Simulation summary

Crystal, Space group, Theory, Theoretical E_g [eV]
Li7Ag2As3, Cc, HSE, 1.3